Simulation summary

Within optB88-vdW//rev-vdW-DF2, PH2(a) → PH(a) + H(a) on IrAl(110)-Al/Ir (remark: not checked against measurements) is found to have a ΔE_r (each adsorbed species calculated separately) of -0.09 eV.
Within one-shot HSE06 on r2SCAN+rVV10 orbitals and geometries, a Pca2_1 HfO2 (101) slab in vacuum (8 cation layers) (polar axis [001], F-substituted surfaces, 3 O per 36 Å² on each face exchanged for 2 F apiece) (remark: not checked against measurements; includes the effect of the field from its faces' net charge; it may have no barrier to the lower form; only metastable) is found to have a slab excess energy over the bulk crystal and isolated HF and H2O at 0 K, divided by the combined area of both faces of -0.686 J m⁻², a relative energy (references: monoclinic P21/c bulk, free HF and free H2O, 0 K) of -122.9 meV per cation and an E(products) − E(reactants) per O replaced by 2 F when the clean slab reacts with HF and liberates H2O of -1.982 eV.